Calculated properties

crystal	symmetry	theory	result
MgMnF6	R-3	r2SCAN+U	field gradient Vzz (Mg) -0.137 ×10²¹ V/m²; field gradient's asymmetry (Mg) 0.00; quadrupole coupling size (Mg) 0.658 MHz; highest NQR line (Mg) 0.197 MHz; field gradient Vzz (Mn) -0.173 ×10²¹ V/m²; field gradient's asymmetry (Mn) 0.00
RaPbI4	C2/m	r2SCAN+rVV10	energy above hull 84 meV/atom; cohesive energy 3.08 eV/atom; density 5.38 g/cm³; formation energy with spin-orbit coupling -1.261 eV/atom